Calculated properties

interstitial H in amorphous InGaZnO4 of low density (4.75 g/cm³), mean over sites by DD-PBE0 (remark: a learned potential made the glass; not checked against measurements; in r2SCAN it would probably ionise first at some sites; a larger cell would probably lower r2SCAN's barrier at some sites) => minimum barrier for a single hop converting M–H to hydroxyl, q = -1 1.33 eV